r²SCAN run on W2Ru5Ir (space group Amm2, no. 38) finished: density of states within about 0.2 eV of the Fermi level = 0.812 states/eV per atom, shear modulus (Hill average) = 196.9 GPa, Young's modulus (Hill average) = 495.8 GPa, Poisson's ratio (Hill average) = 0.259, longitudinal speed of sound in a polycrystal = 6.213 km/s, transverse speed of sound in a polycrystal = 3.543 km/s
DFT-LDA run on Au5Zn4Ge (space group P4/mmm, no. 123), at 16 GPa finished: density of states within about 0.2 eV of the Fermi level = 0.208 states/eV per atom
DFT-LDA run on Si5Ge3C2 (space group Cm), at 6 GPa finished: density of states within about 0.2 eV of the Fermi level = 0.072 states/eV per atom
r²SCAN run on cobalt carbodiimide (CoCN2) (space group P63/mmc, no. 194) finished: density of states within about 0.2 eV of the Fermi level = 0.336 states/eV per atom, shear modulus (Hill average) = 74.70 GPa, Young's modulus (Hill average) = 196.4 GPa, elastic constant C11 = 232.7 GPa, elastic constant C12 = 83.69 GPa, elastic constant C13 = 136.2 GPa